Calculations on BaCl2 [#189] with r²SCAN+rVV10 yield a rms displacement at 298 K (Ba, c) of 0.120 Å, a rms displacement at 298 K (Ba, perpendicular to c) of 0.117 Å, a rms displacement at 298 K (Cl, c) of 0.132 Å and a rms displacement at 298 K (Cl, perpendicular to c) of 0.131 Å.